α-cristobalite SiO$_2$(101) with a single-silanol density of 4.9 nm⁻², band of the C-H stretch of CH2 bonded to C and N (the higher in wavenumber of 2 such; one mode per cell) at the reacting site after the step O-H* + SiMe3(NEt2) → O-SiMe2(NEt2)* + CH4, simulation cell of 1.6 nm² / DFT (PBEsol) (remark: not checked against measurements; the product may have lower forms; rough, from few k-points) / infrared intensity per cell, sum of the two in-plane polarizations: 11 km/mol